At the optB86b-vdW+U+SOC level, gadolinium oxychloride in P4/nmm (+1.5% uniaxial strain along [001]) shows a total magnetic moment per atom of 2.32 Bohr magnetons per atom.